wurtzite ZnO, zinc-site molybdenum (Mo(Zn)), charge +3, spin 1/2, about Cs symmetry, nucleus: Zn with 4 O at 1.95 to 2.09 Å, 3.46 Å from the atom with the most spin, mean of 2 alike by PBEsol on HSE06 geometries -> zinc-67 nuclear quadrupole coupling constant (NQCC) 18.1 MHz, net spin within the atom's Voronoi cell 0.009 electrons
InGaZnO4 in P2/m, No. 10, vacancy–tungsten defect pair (V(Ga)–W(In)), Ga and Zn ordered in rows, charge -1, spin 1/2, on the In site with 6 O at a mean 2.19 Å, about C1 symmetry, nucleus: Zn with 4 O at 1.96 to 2.01 Å, 3.62 Å from the atom with the most spin by DD-PBE0 on HSE06 geometries (remark: sensitive to the k-mesh) -> zinc-67 nuclear quadrupole coupling constant (NQCC) 6.98 MHz, net spin within the atom's Voronoi cell 0.002 electrons